[r²SCAN] tetragonal VNi₃Ga₂ [P4/mmm, #123]: electric field gradient V_zz at V = 1.39 ×10²¹ V/m², (V_xx − V_yy)/V_zz at the V site = 0.00, absolute value of eQV_zz/h at the vanadium nucleus = 1.74 MHz, position of the highest-frequency peak in the vanadium NQR spectrum = 0.374 MHz, electric field gradient V_zz at Ga = -1.35 ×10²¹ V/m², (V_xx − V_yy)/V_zz at the Ga site = 0.00
[r²SCAN] BaRu4As12 [Im-3]: modulus of rigidity = 82.0 GPa, elastic modulus = 203 GPa, Poisson's ratio (μ) = 0.24, mass per unit volume = 7.56 g/cc, hydrostatic bulk modulus = 131 GPa, elastic anisotropy index Aᵁ = 0.01
[r²SCAN] orthorhombic YbRuB₄ [Pbam, #55]: V/N = 10 Å³/atom
[HSE06] tetragonal Cs₂SbI₅ [I4mm, #107]: calculated band gap E_g = 2.6 eV
[r2SCAN+rVV10 shifted to the HSE06 gap] C3H9In [R-3]: static refractive index n(0) = 1.64, high-frequency dielectric constant = 2.70, n(589 nm) = 1.68, optical anisotropy Δn in the long-wavelength limit = 0.003, birefringence Δn at 589 nm = 0.005, Abbe coefficient = 28
[r²SCAN] Er5Pt4 [Pnma]: electronic density of states N(E_F) with SO coupling = 0.65 per eV per atom
[r2SCAN+rVV10] C5H4O4N2 [P21]: m_e* (2° from [100]) = 3.1 m0, electron effective mass m_e* along the b direction = 5.1 m0, electron mass 2° off the ab-plane normal = 29 m0
[r2SCAN + SOC] triclinic PtC₁₀N₂H₈Cl₄ ((2,2'-bipyridine)tetrachloroplatinum(IV)) [P1̄, #2]: electronic band gap at the r2SCAN+SOC level = 2.43 eV
[r²SCAN] monoclinic Cu₂CdSiSeS₃ [Cm, #8]: hole effective mass along a* = 0.90 m0, effective mass of holes in the b direction = 1.1 m0, hole mass parallel to the c-axis = 1.5 m0
[r²SCAN] orthorhombic LiMnSnS₄ [Imma, #74]: electric field gradient V_zz at Li = 0.00 ×10²¹ V/m², electric field gradient V_zz at Mn = 0.82 ×10²¹ V/m², (V_xx − V_yy)/V_zz at the Mn site = 0.93, absolute value of eQV_zz/h at the manganese nucleus = 6.51 MHz, position of the highest-frequency peak in the manganese NQR spectrum = 1.74 MHz, electric field gradient V_zz at Sn = 7.29 ×10²¹ V/m²
[r²SCAN] rhombohedral Sc₄Rh₂PdAu [R3̄m, #166]: partial DOS of Sc 3d states at E_F per eV and Sc atom = 0.52, partial DOS of Rh 4d states at E_F per eV and Rh atom = 0.41, partial DOS of Pd 4d states at E_F per eV and Pd atom = 0.20, partial DOS of Au 5d states at E_F per eV and Au atom = 0.13
[r²SCAN] rhombohedral BaPtCuZn [R3m, #160]: ΔH_f = -0.5 eV per atom
[r2SCAN+rVV10] monoclinic ordered Sr₂.₅Ca₀.₅Sb₂ [C2/m, #12]: modulus of rigidity = 13.2 GPa, elastic modulus = 34.5 GPa, Poisson's ratio (μ) = 0.30, mass per unit volume = 4.24 g/cc, hydrostatic bulk modulus = 25.8 GPa, elastic anisotropy index Aᵁ = 4.1
[r²SCAN] orthorhombic MnNpSe₃ [Cmcm, #63]: site-resolved magnetic moment (Mn) = 4.22 μB, site-resolved magnetic moment (Np) = 3.35 μB
[r²SCAN] HfZrAu [P4/mmm]: mean interband ε″ (800–2500 nm) = 36
[r²SCAN] La2Ru2Al [Cmce]: Ru–Al nearest-neighbor distance = 2.54 Å, La–Ru nearest-neighbor distance = 2.75 Å